DFT results

formula & space group & case & method & remark & result \\
\hline
InGaZnO$_4$ (amorphous, low density, 5.24 g/cm³) & - & O atom (neighbours Ga at 2.00 Å (which has 4 O), Ga at 2.01 Å (5 O), In at 2.18 Å (4 O), In at 2.24 Å (4 O); 3.16 Å from the defect) at an O vacancy (charge +1; the missing O was bonded to 2 In and 2 Zn; nearest metals In at 2.2 Å, Zn at 2.4 Å, In at 2.5 Å, Zn at 2.6 Å and Ga at 3.7 Å) & LAK on r2SCAN geometries & a learned potential made the glass; this form is never the stable one in HSE06 & net s spin on the atom (in its PAW sphere) 0.015 electrons; net p spin on the atom (in its PAW sphere) 0.112 electrons \\
SiH(CH$_3$)$_3$ + SiH$_2$ → CH$_3$Si(CH$_3$)$_2$SiH$_3$ (insertion, gas phase) & - & - & PBE0-D3(BJ)//ωB97X-D3(BJ) & the same calculation in ωB97M-V missed its lab check on activation energies; a lower saddle may exist & activation enthalpy at 298 K (from separated reactants, singlet path) -88.9 kJ/mol \\
CH$_3$CH$_2$CH$_2$CH$_3$(ads) → CH$_3$CH$_2$CH$_2$CH$_2$(ads) + H(ads) on CoSi(100) with mixed Co/Si termination & - & - & harmonic transition-state theory on optB88-vdW//rev-vdW-DF2 & the same calculation in rev-vdW-DF2 missed its lab check on barriers; the barrier may be too low, as DFT didn't follow the whole path & log10 of the forward rate constant in s⁻¹ (200 °C) 4.1; log10 of the forward rate constant in s⁻¹ (300 °C) 5.5; log10 of the forward rate constant in s⁻¹ (400 °C) 6.5; log10 of the backward rate constant in s⁻¹ (300 °C, per site at unit coverages) 7.3; log10 of the reaction probability per collision from the gas (300 °C) -4.9 \\
amorphous indium gallium oxide with an atomic In:Ga ratio of 2:1 & - & O atom (bonded to 3 In; to 4 In without the defect; 1.66 Å from the defect) at interstitial H (charge +1; as a hydroxyl; nearest metals Ga at 2.5 Å, Ga at 2.6 Å, In at 2.7 Å, In at 2.8 Å and In at 2.9 Å) & DFT-r2SCAN & such values missed their lab check; a learned potential made the glass & quadrupole coupling C_Q of ¹⁷O 3.07 MHz; field-gradient asymmetry η 0.42 \\
mixed H/Br-terminated Si(111), made from the one-H-per-top-Si-atom surface by replacing 5.2 H per nm² with Br & - & 1.15 nm² slab cell & r2SCAN+rVV10 & this method missed its lab check on level shifts & highest occupied level of the slab (relative to vacuum) -5.56 eV; lowest unoccupied level of the slab (relative to vacuum) -4.33 eV \\
sapphire (Al$_2$O$_3$) & - & Co$_{i}$, ground-state configuration in each charge state & DD-r2SCAN & the supercell may bias an open shell's anisotropy; not checked against measurements & lowest principal value of the elastic dipole (positive if it expands the crystal) (charge +2, Fermi level at the valence band top) 9.7 eV; middle principal value of the elastic dipole (positive if it expands the crystal) (charge +2, Fermi level at the valence band top) 9.7 eV; highest principal value of the elastic dipole (positive if it expands the crystal) (charge +2, Fermi level at the valence band top) 40.6 eV \\
rearranged form of amorphous SiO2 with F & - & one impact of a neutral 25 eV Cl atom, incidence: normal, impact parameters: 0.56 Å (F, 1.4 Å deep) and 0.92 Å (Si, 2.3 Å deep), slab temperature: 0 K, depth origin: topmost host atom, positive downward & r2SCAN molecular dynamics & one trajectory, not a mean; a learned potential made the glass & kinetic energy of the slab (at 0.8 fs) 0.00 eV; kinetic energy of the slab (at 6.2 fs) 0.00 eV; kinetic energy of the slab (at 11.6 fs) 0.02 eV; kinetic energy of the slab (at 17.3 fs) 1.12 eV; kinetic energy of the slab (at 20.3 fs) 4.54 eV; kinetic energy of the slab (at 26 fs) 14.41 eV \\
TaF* + H* → Ta* + HF* on TaSi$_2$ (10-12), Si-terminated surface & - & - & rev-vdW-DF2 & this method missed its lab check; only an estimate, as no saddle converged; the top lies below the separated reactants or products & activation barrier from the separately adsorbed reactants 2.58 eV \\
the reaction CH3C(CH2)C(CH3)CH3* → dmbd* + H* on Ru(10-15) & - & dmbd: 2,3-dimethylbutadiene & r2SCAN+rVV10//rev-vdW-DF2 & not checked against measurements & reaction energy (each species adsorbed separately) -0.64 eV \\
clean (110)-oriented RuAl surface & - & C atom (bonded to 2 F, and to 2 Ru of the surface) of intact adsorbed CF2, at a coverage of 1.00/nm² & r2SCAN ΔSCF on r2SCAN+rVV10 geometries & its lab check passed, but had no case like this; at best metastable, as a reacted form is lower & core-level C 1s binding energy (from the Fermi level, calibrated to one measured line) 286.73 eV \\
K adsorbed on free-standing single-layer 2H-WS$_2$ & - & - & rev-vdW-DF2 & depends on the cell's size; not checked against measurements & formation energy when neutral (from bcc K) -0.53 eV \\
the aqueous equilibrium [VOF3(H2O)]⁻ + F⁻ ⇌ [VOF4]²⁻ + H2O & - & - & PBE0-D3(BJ)/SMD//B3LYP-D4 with no outer waters & the same calculation in ωB97M-V/SMD missed its lab check; the method's mean absolute error on like measurements is 8.8 log units & log10 of the binding constant at 25 °C 11.4 \\
the gas-phase reaction BH2OC(CH3)(CHC(CH3)(O)) → BHOC(CH3)(CHC(CH3)(O)) + H & - & - & a collision-limit estimate on ωB97M-V//PBE0-D3(BJ) with Lindemann falloff & not checked against measurements & log10 of an upper bound on the rate constant in s⁻¹ (300 °C, in 100 Pa of N2) -5.9 \\
Ta & Im-3m, No. 229 & [1-11] step on the (110) surface, one atomic layer in height, derived from (3 2 -1) without reconstruction, steps separated by terraces of width 6.7 Å & DFT-PBEsol & - & lowering of the step energy by relaxation (per period) 130 meV; number of missing neighbours per period (within 3.41 Å, beyond the terraces') 2; step period 2.84 Å; step height 2.32 Å \\
an adlayer of Cp on Mo/N-terminated β-Mo2N(001) & - & 1.08 nm² cell & r2SCAN+rVV10//rev-vdW-DF2 & not checked against measurements & mean formation energy per adsorbate (0.9 per nm², against CH4(g) and H2(g)) 4.44 eV; mean formation energy per adsorbate (1.9 per nm², against CH4(g) and H2(g)) 4.41 eV; mean formation energy per adsorbate (2.8 per nm², against CH4(g) and H2(g)) 4.66 eV; mean formation energy per adsorbate (3.7 per nm², against CH4(g) and H2(g)) 4.86 eV; mean formation energy per adsorbate (4.6 per nm², against CH4(g) and H2(g)) 5.45 eV \\
amorphous In-Ga-Zn oxide (In:Ga:Zn = 3:2:1) & - & O atom (bonded to 2 In, 1 Ga and 1 Zn; to 1 In, 1 Ga and 1 Zn without the defect; 3.04 Å from the defect) at an O vacancy holding two H (charge 0; as two H on metals; the missing O was bonded to 2 In and 1 Zn; nearest metals In at 2.0 Å, Zn at 2.3 Å, In at 2.4 Å, Ga at 2.8 Å and Ga at 3.4 Å) & DFT-r2SCAN & not checked against measurements; a learned potential made the glass; with the core hole its sign may differ & initial-state O 1s binding-energy shift (relative to its element's mean in the defect-free film) 0.21 eV; initial-state O 1s binding-energy shift (relative to the same atom without the defect) 0.38 eV \\
zinc-blende Si$_{0.5}$Ge$_{0.5}$ & - & H$_{i}$–O$_{i}$ center, an ordered alloy, charge -1, Cs symmetry, local vibrational mode: the 4th highest of 8, a bend or wag of H across its bond to Si & DFT-r2SCAN & - & share of the mode's kinetic energy (on the defect's H) 0.97; share of the mode's kinetic energy (on a Si 1.60 Å from the defect's H) 0.03; angle of the motion from a ⟨110⟩ direction (for the defect's H) 1 degrees \\
zinc-blende InP & F-43m & Ge on In's site, with the pure elements as reservoirs & r2SCAN+rVV10 with HSE06 band edges & not checked against measurements & formation energy with Fermi level in mid gap 0.81 eV; most stable charge with Fermi level in mid gap 1 e \\
clean Cu(111) & - & Cl atom (bonded to 3 Cu of the surface; one of 2 alike) of the adsorbed product of the step MoO2Cl* → MoO2* + Cl* (earlier: MoO2Cl2 dissociates at its bond to Cl), at a coverage of 1.14/nm² & r2SCAN ΔSCF on r2SCAN+rVV10 geometries & not checked against measurements; the product may have lower forms & core-level Cl 2p3/2 binding-energy shift (relative to Cl bonded to Mo in gaseous MoO2Cl2, after adding the adsorbate-free surface's work function) -3.42 eV; initial-state part of the Cl 2p3/2 shift (relative to Cl bonded to Mo in gaseous MoO2Cl2, after adding the adsorbate-free surface's work function) -0.62 eV; final-state (screening) part of the Cl 2p3/2 shift (relative to Cl bonded to Mo in gaseous MoO2Cl2, after adding the adsorbate-free surface's work function) -2.80 eV \\
Hf$_{0.5}$Zr$_{0.5}$O$_2$ (polar orthorhombic Pca2₁) doped with Dy on 18.8% of the cation sublattice and charge-balanced by vacancies on 4.69% of O sites & - & fully relaxed, one Hf$_{13}$Zr$_{13}$Dy$_6$O$_{61}$ SQS, uniform switching through the tetragonal P4_2/nmc structure & r2SCAN+rVV10 & not checked against measurements; the polar phase is strongly distorted; a more distorted form of the stress-free polar phase is lower; the tetragonal structure is distorted; the reversed state isn't stable & barrier to reach the tetragonal phase 5.7 meV per formula unit \\
HfO$_2$/Si(001) interface with a nearby oxygen vacancy & - & within the amorphous HfO$_2$ layer, 0.3 Å from its boundary with the upper (001) face of Si (interface 1), 1 Hf and 2 Si in the site's first coordination shell & DFT-HSE06 & one site in one model; the defect moves or rebonds away from this site & net spin moment (charge state 0) 0.00 μB; shortest distance across the vacancy, Si-Si (charge state 0) 2.39 Å \\
Si–Si bond rupture on H₂O attack in aqueous medium (silicon represented by the cluster SiH$_2$(OH)–SiF$_3$) & - & alternative associative route rather than the lowest found, in neat water with 3 additional explicit waters & PBE0-D3(BJ)/SMD//B3LYP-D4 & this method missed its lab check; the vibrations don't confirm a saddle & Gibbs energy barrier at 25 °C (largest rise from the reactants or any minimum reached first) 56.8 kJ/mol \\
AlH$_2$I(ads) → AlHI(ads) + H(ads) on CoAl(110) with mixed Al/Co termination & - & - & optB88-vdW//rev-vdW-DF2 & this method puts whole depositions too far uphill & reaction energy (each species adsorbed separately) -0.21 eV \\
ordered Ge$_{0.25}$Si$_{0.75}$ & P-4m2, No. 115 & Sn$_{Ge}$, ordered compound, μ$_i$ set to the pure elements & r2SCAN with HSE06 band edges & not checked against measurements & formation energy with Fermi level in mid gap 0.58 eV; most stable charge with Fermi level in mid gap 0.00 e \\
bare W(110) & - & N atom (in NH; bonded to H, and to 3 W of the surface) of reacted NH2 (split into NH (on W) and H (on W)), coverage 0.88 per nm² & r2SCAN+rVV10 & other products may be lower & bond length N-H 1.02 Å; shortest bond length N-W (to the surface) 2.07 Å; longest bond length N-W (to the surface) 2.13 Å; height above the adsorbate-free surface's top heavy atom 1.3 Å \\
otherwise H-covered (0001) surface of 4H-SiC & - & reaction H2(g) + Cl* → H* + HCl(g) (exchange with a surface group; the two bonds swap partners) at a surface Si atom, H adsorbed on a neighbouring Si atom, 0.98 nm² slab cell & RPBE//r2SCAN+rVV10 & not checked against measurements & adsorption energy before reaction (negative if bound) 0.01 eV; reaction energy (from the separated reactants to the separated products) 0.64 eV; reaction energy (from the separated reactants to the adsorbed products, before desorption) 0.69 eV; desorption energy of the gaseous product -0.04 eV \\
process VOCl$_2$(g) + e⁻ → VOCl(g) + Cl⁺(g) + 2e⁻ & - & - & B2GP-PLYP-D3(BJ)//ωB97X-D3(BJ) & not checked against measurements & thermochemical threshold energy at 0 K 17.16 eV \\
wurtzite ZnO & P6$_3$mc, No. 186 & Se$_{O}$, charge +1, spin 1/2, about C1 symmetry, nucleus: O with 4 Zn at 1.95 to 1.99 Å, 3.29 Å from the atom with the most spin & DD-PBE0 on HSE06 geometries & - & isotropic ¹⁷O hyperfine coupling a -8.55 MHz; axial ¹⁷O hyperfine coupling b (A∥ = a + 2b) -7.38 MHz; quadrupole coupling eQVzz/h of ¹⁷O -0.77 MHz; net spin on the atom (in its Voronoi cell) 0.043 electrons \\
gas-phase ion-pair formation e⁻ + GaH2(OtBu) → GaH(OtBu)⁺ + H⁻ + e⁻ & - & - & ωB97M-V//ωB97X-D3(BJ) & not checked against measurements & thermochemical threshold energy at 0 K 9.25 eV \\
GaN & P6$_3$mc, No. 186 & nitrogen vacancy at the (11-20) prismatic stacking fault, 1/2[1-101] shift, net charge +1 in units of the elementary charge & DFT-r2SCAN & not checked against measurements & segregation energy (on the site nearest the fault plane, negative if bound) -0.486 eV \\
technetium–iridium neutral-atom pair in isolation & - & lowest state found, V(r)/(Z_1Z_2e²/4πε_0r) & scalar-relativistic r2SCAN & not checked against measurements & screening function (0.35 Å apart) 0.0807; screening function (0.4 Å apart) 0.0633; screening function (0.45 Å apart) 0.0495; screening function (0.5 Å apart) 0.0389; screening function (0.6 Å apart) 0.0252; screening function (0.7 Å apart) 0.0169 \\
amorphous HfO$_2$ with 3.3 Br per nm² put in place of OH, relative to a starting surface with 6.7 OH per nm² & - & reaction OH(surface) + 1/2 Br2(g) → Br(surface) + 1/2 O2(g) + 1/2 H2(g), 1.20 nm² slab cell & rev-vdW-DF2//r2SCAN+rVV10 & not checked against measurements; a rebuilt layer, which a real surface needn't reach; one patch of a glass that a learned potential made & mean reaction energy (from zero up to this coverage) 1.57 eV \\